monoclinic HfO2, interstitial N atom (N_i), total magnetic moment 1 μB for q = -2 and 0 μB for q = -3 by DD-r2SCAN (remark: one charge is never the lowest (negative U); the same atoms are lower as another defect; the carrier changes its orbital on the way; such barriers missed their lab check, and real ones can be far lower) → classical capture barrier from the configuration-coordinate curves (electron capture at charge -2) 0.36 eV, Marcus capture barrier (electron capture at charge -2) 0.16 eV